First-principles data

At the DFT-r2SCAN level, monoclinic W2SnHfO10 (Cm) (remark: doubtful: it includes the strain energy of another functional's geometry) shows a mixing energy relative to SnWO5 and HfWO5 in the Pm structure of -17.47 meV/atom.